DFT results

MnGaCrO5 (space group Cc) | r²SCAN+U | atomic volume: 9.8 Å³ per atom
hexagonal LiSrP (space group No. 187) | HSE | atomic volume: 22.3 Å³ per atom